## interstitial O in amorphous In-Ga-Zn oxide (In:Ga:Zn = 5:1:6), at a site where it rests at charge 0 as a peroxide ion, with O bonded to Zn at 2.04 Å, In at 2.22 Å, and O bonded to In at 2.36 Å, In at 2.44 Å, In at 2.47 Å, Fermi level at the conduction band minimum, against ½O2
DD-PBE0 results
remark: a learned potential made the glass; not checked against measurements, and a related check on crystals missed; one site in one model
E<sub>form</sub>, charge state 0: 0.81 eV

## diamond cubic Si [Fd-3m], W on Si's site, charge 0, spin 1, about Td symmetry, nucleus: Si with 4 Si at 2.36 Å, 3.88 Å from the atom with the most spin, mean of 12 alike
PBEsol on HSE06 geometries results
remark: the isotropic part lacks core polarization
Si-29 contact hyperfine constant: -20.9 MHz
axial spin-dipolar term b of the ²⁹Si A-tensor (A∥ = a<sub>iso</sub> + 2b): -1.22 MHz

## gaseous BH(OMe)2⁺, doublet, cation of: dimethoxyborane
ωB97X-D3(BJ) results
Hirshfeld charge of the boron atom: 0.35 e
Hirshfeld partial charge on the terminal hydrogen bound to the central boron: 0.01 e
minimum Hirshfeld fragment charge q(OMe) of one methoxo ligand: 0.11 e
highest sum of Hirshfeld atomic charges within one methoxide ligand: 0.53 e
Hirshfeld spin population on the B atom: 0.02
spin population (Hirshfeld) of the terminal hydrogen attached to the central boron: 0.02

## gas-phase dissociation CH2SiMe3⁻ → CH3Si(CH2)CH3⁻ + CH3, parent molecule: trimethylsilylmethyl radical
ωB97M-V//ωB97X-D3(BJ) results
remark: not checked against measurements
ΔE<sub>diss</sub>(0 K): 3.40 eV

## clean monoclinic HfO<sub>2</sub>(-111) substrate after NH<sub>3</sub> adsorption, molecular adsorption, coverage 0.76 nm⁻²
r2SCAN+rVV10 results
energy cost of deforming the surface to its adsorbed geometry: 0.20 eV
ΔE<sub>def</sub> of the adsorbate: 0.01 eV
E<sub>int</sub> between the deformed adsorbate and surface: -1.64 eV
change in nonlocal dispersion energy on adsorption: -0.16 eV
change in vibrational zero-point energy (ZPE) due to adsorption: 0.13 eV
highest adsorbate harmonic frequency: 3578 1/cm

## neutral Na atom interacting with a neutral Ta atom in vacuum, lowest potential curve found, separated-atom asymptote set to zero
scalar-relativistic Hartree-Fock results
remark: not checked against measurements
two-body interaction energy at 0.6 Å separation: 637.6 eV
two-body interaction energy at 0.7 Å separation: 365.4 eV
two-body interaction energy at 0.8 Å separation: 222.8 eV

## bare Al(100) following oxygen adsorption, 0.8 × 10¹⁴ cm⁻² O added, removal of one surface atom as Al(g), cell area 1.27 nm²
RPBE//r2SCAN+rVV10 results
remark: not checked against measurements; a rebuilt layer, which a real surface needn't reach; an upper bound
lowest removal energy found among the sites, with any ligands supplied by the surface: 3.55 eV

## amorphous In-Ga-Zn oxide (In:Ga:Zn = 3:1:1), O atom (bonded to 2 In and 1 Ga at 1.85 to 2.10 Å), defect-free, quenched sample 1
HSE06 on r2SCAN geometries results
remark: such values missed their lab check; a learned potential made the glass
¹⁷O quadrupole coupling constant (C_Q): 4.78 MHz

## the gas-phase dissociation FeF(CO) → Fe(CO) + F
CCSD(T)//ωB97X-D3(BJ) results
remark: not checked against measurements; a ground state's spin is unsure
0 K bond dissociation energy: 5.84 eV

## gas-phase reaction MoOCl4 + cyclo[OSiH2OSiH2] → MoO(OSiH2OSiH2Cl)Cl3, second reactant: a molecular model of a siloxane ring of two Si; surface modeled: silica
CCSD(T)//ωB97X-D3(BJ) results
remark: not checked against measurements; the new group bends back onto the metal, which a surface may not allow
heat of reaction ΔH at 298 K: -151.0 kJ/mol

## Al<sub>3</sub>Ta [No. 139], aluminum monovacancy (VAl), Wyckoff multiplicity 2, site symmetry 4/mmm, D0_22 structure
PBEsol + dilute-defect thermodynamics results
remark: the same calculation in r2SCAN missed its lab check on diffusion in compounds
E<sub>f</sub>^eff (300 °C, stoichiometric): 1.60 eV
effective formation energy at 300 °C with 0.2 at.% excess Al: 2.03 eV
effective formation energy at 300 °C with 0.2 at.% excess Ta: 1.27 eV

## aqueous conversion of [Cd(C3H4N2)(H2O)5]²⁺ (octahedral, singlet, ligand bound by 1 ring N, protonated at ring N) to [Cd(C3H4N2)(H2O)4]²⁺ (trigonal bipyramidal, singlet, ligand bound by 1 ring N, protonated at ring N), balanced by liquid water; ligand, in any protonation state: imidazole
PBE0-D3(BJ)/SMD//B3LYP-D4 with no outer waters results
remark: not checked against measurements
standard ΔG at 25 °C: 9.5 kJ/mol

## (0001) surface of cobalt with all fcc hollow sites occupied by hydrogen atoms, reaction SiMe3(NMe2) → SiMe3* + NMe2* (with further changes of bonds; SiMe3(NMe2) = (dimethylamino)trimethylsilane), supercell area of 0.84 nm²
r2SCAN+rVV10 results
remark: not checked against measurements; a product has no bond to the surface, and might desorb; other bonds change too
reaction energy with the products still adsorbed, referenced to the separated reactants: 1.11 eV

## isolated Ge atom adsorbed on the bare Ta termination of θ-TaN(0001)
transition-state theory on rev-vdW-DF2 results
remark: the same calculation in r2SCAN+rVV10 missed its lab check on barriers
per-path rate constant for hopping in the lowest-barrier direction at 25 °C: 3.8e+06 s⁻¹
per-path rate constant for hopping in the lowest-barrier direction at 100 °C: 5.8e+07 s⁻¹
per-path rate constant for hopping in the lowest-barrier direction at 250 °C: 1.3e+09 s⁻¹
per-path rate constant for hopping in the lowest-barrier direction at 400 °C: 7.3e+09 s⁻¹

## amorphous phase of InGaZnO<sub>4</sub> (3 K/ps quench), In atom (bonded to 6 O; to 5 O without the defect; 2.85 Å from the defect) at interstitial H (charge +1; as a hydroxyl; nearest metals Zn at 2.3 Å, In at 2.7 Å, In at 2.7 Å, In at 2.8 Å and Zn at 3.0 Å)
r²SCAN results
remark: such values missed their lab check, which had only other elements; a learned potential made the glass
C_Q(¹¹⁵In): -193 MHz
electric field gradient asymmetry parameter: 0.74

## adsorbed SiH<sub>3</sub>SiHSiH<sub>3</sub> on the Mo–Si-terminated t-MoSi<sub>2</sub>(110) surface (t = tetragonal)
rev-vdW-DF2 results
remark: an adsorbate has partly split; some starts fell apart, so it may be short-lived
shortest adsorbate-to-substrate Si–Mo bond distance: 2.55 Å
nearest-neighbor distance from adsorbate Si to surface Si: 2.41 Å
shortest adsorbate-to-substrate H–Mo bond distance: 1.82 Å
r<sub>max</sub>(Si–H), adsorbate-internal bonds: 1.77 Å
Si–Si bond length in the adsorbate: 2.68 Å